Calculations on LaInS<sub>3</sub> in Pnma with r2SCAN yield a shear elastic modulus of 39 GPa and a modulus of elasticity of 101 GPa.

Calculations on Ti<sub>3</sub>Sn in Pm-3n with r2SCAN yield a shear elastic modulus of 69 GPa and a modulus of elasticity of 173 GPa.

With r2SCAN, we obtain for RbLa<sub>2</sub>Mn<sub>2</sub>O<sub>7</sub> in I4/mmm a shear elastic modulus of 79 GPa and a modulus of elasticity of 202 GPa.

Calculations on TiRhZn in P-3m1 with r2SCAN yield a shear elastic modulus of 50 GPa and a modulus of elasticity of 137 GPa.

Calculations on AsF<sub>5</sub> in P6<sub>3</sub>/mmc with r2SCAN+D4 yield a shear elastic modulus of 5 GPa and a modulus of elasticity of 14 GPa.

Calculations on ZrSn<sub>2</sub>O<sub>6</sub> in P-31m with r2SCAN+rVV10 yield a shear elastic modulus of 102 GPa and a modulus of elasticity of 263 GPa.

Calculations on Ca<sub>3</sub>SnSe<sub>4</sub> in P4/mmm with r2SCAN+rVV10 yield a shear elastic modulus of 34 GPa and a modulus of elasticity of 83 GPa.

With r2SCAN, we obtain for Ti<sub>5</sub>GeSi<sub>2</sub> in I4/mcm a shear elastic modulus of 90 GPa and a modulus of elasticity of 223 GPa.

With r2SCAN+rVV10, we obtain for ScGaO3 in Pna21 a shear elastic modulus of 71 GPa and a modulus of elasticity of 189 GPa.

Calculations on fresnoite (Ba<sub>2</sub>TiSi<sub>2</sub>O<sub>8</sub>) with r2SCAN yield a shear elastic modulus of 41 GPa and a modulus of elasticity of 106 GPa. When it is measured, the shear modulus is 42.1 GPa (fresnoite, 298 K, isotropic average, constant electric field).

With r2SCAN, we obtain for Y<sub>2</sub>MgSi<sub>2</sub> in P4/mbm a shear elastic modulus of 65 GPa and a modulus of elasticity of 154 GPa.

Calculations on FeGa in R-3m with r2SCAN yield a shear elastic modulus of 53 GPa and a modulus of elasticity of 140 GPa.

Calculations on Cu3SbTe4 in I-42m with r2SCAN+rVV10 yield a shear elastic modulus of 21 GPa and a modulus of elasticity of 56 GPa.

With r2SCAN, we obtain for BaHo2O4 in Pnma a shear elastic modulus of 67 GPa and a modulus of elasticity of 171 GPa.

With r2SCAN, we obtain for Ba<sub>3</sub>BiO in Pm-3m a shear elastic modulus of 23 GPa and a modulus of elasticity of 58 GPa.

With r2SCAN, we obtain for Rh<sub>4</sub>ZnSi<sub>2</sub> in P4/mmm a shear elastic modulus of 99 GPa and a modulus of elasticity of 259 GPa.

Calculations on RbLiZn2O3 in P42/mnm with r2SCAN yield a shear elastic modulus of 38 GPa and a modulus of elasticity of 98 GPa.

With r2SCAN, we obtain for NaCuZrS<sub>3</sub> in Cmcm a shear elastic modulus of 19 GPa and a modulus of elasticity of 49 GPa.

With r2SCAN, we obtain for Y3SnN2 in P63/mmc a shear elastic modulus of 77 GPa and a modulus of elasticity of 189 GPa.

With r2SCAN+rVV10, we obtain for K2CeAg2S4 in C2/m, no. 12 a shear elastic modulus of 21 GPa and a modulus of elasticity of 54 GPa.

Calculations on Ag<sub>2</sub>SiS<sub>3</sub> in P2<sub>1</sub>/c with r2SCAN+rVV10 yield a shear elastic modulus of 15 GPa and a modulus of elasticity of 40 GPa.

Calculations on Ta<sub>3</sub>B<sub>2</sub> in P4/mbm with r2SCAN yield a shear elastic modulus of 200 GPa and a modulus of elasticity of 482 GPa.

Calculations on SbO<sub>2</sub>(OH) in Fdd2 with r2SCAN yield a shear elastic modulus of 64 GPa and a modulus of elasticity of 158 GPa.

With r2SCAN, we obtain for Li3Sc5O8 in R-3m a shear elastic modulus of 95 GPa and a modulus of elasticity of 233 GPa.

Calculations on Na<sub>2</sub>MgCrF<sub>7</sub> weberite with r2SCAN yield a shear elastic modulus of 40 GPa and a modulus of elasticity of 101 GPa.

With r2SCAN+rVV10, we obtain for MgPd<sub>3</sub>As in C2/m a shear elastic modulus of 42 GPa and a modulus of elasticity of 115 GPa.

With r2SCAN+rVV10, we obtain for cubic Na<sub>3</sub>PSe<sub>4</sub> a shear elastic modulus of 7 GPa and a modulus of elasticity of 20 GPa.

Calculations on Li2Ba2In in P4/mbm with r2SCAN yield a shear elastic modulus of 7 GPa and a modulus of elasticity of 18 GPa.

With r2SCAN, we obtain for Pr2IrZn in P21/m a shear elastic modulus of 14 GPa and a modulus of elasticity of 39 GPa.

Calculations on Hf<sub>3</sub>Fe<sub>8</sub>Ga in R3m with r2SCAN yield a shear elastic modulus of 81 GPa and a modulus of elasticity of 206 GPa.

With r2SCAN, we obtain for Cd<sub>6</sub>SnO<sub>8</sub> in Fm-3m a shear elastic modulus of 50 GPa and a modulus of elasticity of 134 GPa.

With r2SCAN, we obtain for Zn<sub>4</sub>TeSe<sub>2</sub>S in I-42m a shear elastic modulus of 30 GPa and a modulus of elasticity of 78 GPa.